DFT results

H$_2$S on Ge(111) terminated by one Cl atom per surface Ge atom, associative (non-dissociative) adsorption at 0.80 nm⁻² | r2SCAN+rVV10 (remark: not checked against measurements) | adsorption energy, negative when adsorption is favourable: -0.15 eV
dissociation of IrI3 into IrI2 and I in the gas phase | CCSD(T)//ωB97X-D3(BJ) (remark: not checked against measurements; includes a large, rough spin-orbit shift; a ground state's spin is unsure) | dissociation energy at 0 K: 1.42 eV